First-principles data

With r²SCAN+rVV10, we obtain for a short-circuited capacitor of tetragonal P4mm KNbO3(001) with Ir-terminated IrAl(001) electrodes (KO-terminated film of 17 cation planes, IrAl electrodes (CsCl structure) coherently strained to the film, sharp interfaces, monodomain) (remark: not checked against measurements; the electrode is strained by up to 6.1%; carriers spilled into the film in r2SCAN+rVV10, so barriers and fields reflect a pinned band edge, not the interface) an out-of-plane polarisation at the film centre normalised to the bulk value of 74 %.

Calculations on a T-phase (P4mm) BaTiO3 (001) layer between two grounded Au (001) contacts (17 cation planes thick, ending in BaO, fcc Au strained to fit the film, abrupt single-domain model) with r²SCAN+rVV10 (remark: not checked against measurements) yield an out-of-plane polarisation at the film centre normalised to the bulk value of 82 %.

With r²SCAN+rVV10, we obtain for a shorted capacitor of tetragonal (P4mm) KNbO3 (001) between Rh-ended RhAl(001) electrodes (17 cation planes thick, ending in KO, CsCl-type RhAl strained to fit the film, abrupt single-domain model) (remark: not checked against measurements; the electrode is strained by up to 5.6%; carriers spilled into the film in r2SCAN+rVV10, so barriers and fields reflect a pinned band edge, not the interface) an out-of-plane polarisation at the film centre normalised to the bulk value of 67 %.

With r²SCAN+rVV10, we obtain for (0001)-oriented wurtzite AlN between short-circuited cobalt-terminated CoSi2(001) electrodes (8 cation layers thick, fluorite-structure CoSi2 strained to match the film, single domain with abrupt interfaces) (remark: not checked against measurements; an electrode reconstructed) an out-of-plane polarisation at the film centre normalised to the bulk value of 97 %.

With r²SCAN+rVV10, we obtain for the Pd(111)/wz-AlN(0001)/Pd(111) heterostructure under short-circuit conditions (single-domain film of 8 cation layers, abrupt interfaces, fcc-Pd coherently strained to the film) (remark: not checked against measurements) an out-of-plane polarisation at the film centre normalised to the bulk value of 99 %.

With r²SCAN+rVV10, we obtain for a shorted capacitor of polar (Pca21) Hf0.5Zr0.5O2 (001) between Ir(111) electrodes (8 cation planes thick, ordered alloy, fcc Ir strained to fit the film, abrupt single-domain model, polarization counted from cubic fluorite) (remark: not checked against measurements; the electrode is strained by up to 6.7%) an out-of-plane polarisation at the film centre normalised to the bulk value of 106 %.

With r²SCAN+rVV10, we obtain for the Al(111)/wz-Al0.67Sc0.33N(0001)/Al(111) heterostructure under short-circuit conditions (tFE = 16 cation layers, ordered alloy (minority-cation zigzag chains), Al (fcc) strained to the FE, abrupt interfaces, single domain) (remark: not checked against measurements; an electrode reconstructed) an out-of-plane polarisation at the film centre normalised to the bulk value of 101 %.

Calculations on a short-circuited TiB2(0001)/Al0.75Sc0.25N(0001)/TiB2(0001) capacitor with a wurtzite film and B-terminated electrodes (8 cation layers thick, ordered alloy with zigzag minority-cation chains, AlB2-type TiB2 strained to match the film, abrupt interfaces, single domain) with r²SCAN+rVV10 (remark: not checked against measurements; the electrode is strained by up to 6.8%) yield an out-of-plane polarisation at the film centre normalised to the bulk value of 105 %.

With r²SCAN+rVV10, we obtain for (0001)-oriented wurtzite AlN between short-circuited hafnium-terminated HfN(111) electrodes (thickness 8 cation planes, B1-HfN strained in plane to the ferroelectric, atomically sharp interfaces, monodomain) (remark: not checked against measurements) an out-of-plane polarisation at the film centre normalised to the bulk value of 103 %.

With r²SCAN+rVV10, we obtain for a shorted capacitor of wurtzite AlN (0001) between C-ended TaC(111) electrodes (8 cation planes thick, rock-salt TaC strained to fit the film, abrupt single-domain model) (remark: not checked against measurements) an out-of-plane polarisation at the film centre normalised to the bulk value of 103 %.

Calculations on the Pt(111)/wz-Al0.67Sc0.33N(0001)/Pt(111) heterostructure under short-circuit conditions (8 cation planes thick, ordered alloy with zigzag chains of the rarer cation, fcc Pt strained to fit the film, abrupt single-domain model, with 1/3 N removed for each outermost cation at its top interface, polarized toward the top interface) with r²SCAN+rVV10 (remark: not checked against measurements) yield an out-of-plane polarisation at the film centre normalised to the bulk value of 91 %.

Calculations on a T-phase (P4mm) BaTiO3 (001) layer between two grounded Al (001) contacts (16 cation planes thick, ending in TiO2 below and BaO above, fcc Al strained to fit the film, abrupt single-domain model, polarized away from the top interface) with r²SCAN+rVV10 (remark: not checked against measurements; an electrode reconstructed; carriers spilled into the film in r2SCAN+rVV10, so barriers and fields reflect a pinned band edge, not the interface) yield an out-of-plane polarisation at the film centre normalised to the bulk value of 83 %.